DFT results

* In7NAs6 in R3m: PET-OMat-S (machine-learned potential) lowest optical phonon at the zone centre (negative if imaginary) 24.51 cm⁻¹
* TaNb in Fd-3m: PET-OMat-S (machine-learned potential) shear modulus (Hill average) 20.76 GPa, Young's modulus (Hill average) 59.90 GPa, elastic constant C11 219.8 GPa, elastic constant C12 151.9 GPa, elastic constant C44 14.77 GPa, Poisson's ratio (Hill average) 0.443
* Sr$_2$Zn$_2$In$_2$GaSn$_3$ in C2: N12 density of states within about 0.2 eV of the Fermi level 0.318 states/eV per atom
* TaPt$_3$ in Pm-3m: PET-OMat-S (machine-learned potential) energy of formation -0.57 eV per atom
* Ta$_4$NbW in Amm2: DFT-PBEsol bulk modulus 218 GPa
* Cs$_2$SiCl$_5$I in I4mm: DFT-PBEsol mean electron mass 0.57 electron masses
* Tl$_2$MgF$_4$ in I4/mmm: hybrid DFT (HSE06) computed band gap 4.81 eV
* Cd$_2$Zn$_3$S$_3$Se$_2$ in R3m: Stillinger-Weber (force field) volume 22.7 Å³ per atom
* MgVO3 in Cmcm, -3% uniaxial strain along [001]: PBEsol+U largest spin moment on one atom 1.034 μB
* Mg$_3$Zn$_4$O$_7$ in R3m, ε$_{biax}$ = +3% in the (0001) plane, all other strains zero: DFT (r2SCAN) static permittivity 8.3
* ThTlInF$_6$ in P-6, biaxially strained by +1.5% in the (0001) plane: N12 mean electronic relative permittivity 3.197, long-wavelength refractive index (mean over directions) 1.788
* Rh3NiGa2 in P-3m1: rVV10 (remark: doubtful: it includes the strain energy of another functional's geometry) energy of formation -0.41 eV per atom